Task: estimate the PBEsol result for a substitutional arsenic impurity at the oxygen site (AsO) in MgAl2O4 (magnesium aluminate) (I4_1/amd) (1/16 substitution).
Answer: energy of substitution 9.49 eV

Q: What does r2SCAN give for CrAu12Ag3 (P4/mmm)?
A: The average DOS within approximately ±0.4 eV of the Fermi level is 0.321 states/eV per atom, the near-EF spin polarization is 4.15 % and the largest atomic spin magnetic moment is 3.985 Bohr magnetons.

Q: What does PET-OMat-S (machine-learned potential) give for La4YCu5 (P4/mmm)?
A: The volume is 23.7 A^3/atom.

Q: What does HSE06 give for Pb substituting for Al in Ga3AlP4 (I212121) (1 in 4)?
A: The computed maximum gap around the Fermi energy is 1.072 eV and the computed occupied-unoccupied gap is 0.000 eV.

Task: estimate the WC result for the (100) facet of V5Pd (C2/m) (film thickness 13.3 Å).
Answer: work function φ 3.45 eV

Task: estimate the r2SCAN result for Co3Sn4 (R-3m).
Answer: lattice parameter a 4.038 Å, unit-cell edge length c 26.57 Å, density 8.651 g/cc, average nearest-neighbor distance 2.541 Å and minimum distance between any two atoms 2.473 Å

Q: What does HSE06 give for a substitutional zinc impurity at the lithium site (ZnLi) in K5LiSb2 (R-3m) (1/4 substitution) (remark: doubtful: it includes the strain energy of another functional's geometry)?
A: The energy of substitution is 0.90 eV.

Task: estimate the HSE06 result for K3Na3AsP2H3 (R3).
Answer: E_form -0.36 eV atom⁻¹